DFT results

Crystal  Symmetry  System  Theory  Remark  LTC at 300 K with a 20 nm boundary MFP [W/m-K]  LTC at 300 K with a 100 nm boundary MFP [W/m-K]  LTC at 300 K with a 1000 nm boundary MFP [W/m-K]
4H-SiC  P63mc  vacancy on Si's site, 4H polytype, quasi-cubic (k) Si site, charge +2, no free-carrier scattering, 1e20 defects/cm³, averaged over directions  r²SCAN + T-matrix and Boltzmann transport  this method missed its lab check on dopants that give free carriers; the defect's scattering is probably a little low; the change in the bonds probably reaches beyond the atoms calculated; rough, as its electronic state depends on the k-points; a lower structure may have been missed; this charge state may not be the stable one; sensitive to a small gap between the defect's levels  20.8  38.4  65.7